Computed values

Q: What does HSE06 give for AgCuBi [C2/m] (remark: without LO-TO splitting)?
A: The ω<sub>max</sub>(Γ) is 168 cm-1.

Q: What does r2SCAN give for TiMo<sub>2</sub>Al<sub>9</sub> intermetallic [Fmmm, #69] (remark: without LO-TO splitting)?
A: The ω<sub>max</sub>(Γ) is 412 cm-1.

Q: What does PBEsol give for pyrochlore-type Sc<sub>2</sub>Si<sub>2</sub>O<sub>7</sub> (pressure: 4 GPa) (remark: without LO-TO splitting)?
A: The ω<sub>max</sub>(Γ) is 877 cm-1.

Task: estimate the PBEsol result for BaCd4La [F-43m] (remark: without LO-TO splitting).
Answer: ω<sub>max</sub>(Γ) 145 cm-1

Task: estimate the SevenNet-0 (machine-learned potential) result for FePt intermetallic [P4/nmm, #129] (remark: doubtful: it relaxed to a cell whose proportions differ from the given one's by over 8%; without LO-TO splitting).
Answer: ω<sub>max</sub>(Γ) 410 cm-1

Q: What does PBEsol give for AgAlS2 [P3m1] (remark: without LO-TO splitting)?
A: The ω<sub>max</sub>(Γ) is 445 cm-1.

Q: What does r2SCAN give for δ′-NbN [P63/mmc] (+1.6% uniaxial strain along [0001], other dimensions held) (remark: without LO-TO splitting)?
A: The ω<sub>max</sub>(Γ) is 642 cm-1.

Task: estimate the r2SCAN result for MgGa<sub>2</sub>HfO<sub>6</sub> (magnesium gallium hafnium oxide) [R3, #146] (uniaxial [11-20] strain of +2.4%) (remark: without LO-TO splitting).
Answer: ω<sub>max</sub>(Γ) 683 cm-1